When Dy substituting for Y in YVO4 [I41/amd] (1 in 6) is calculated with DFT-HSE06, the calculated occupied-unoccupied gap is 4.306 eV, the total magnetization of the cell is 5 μB and the maximum site-projected spin moment is 4.944 μB.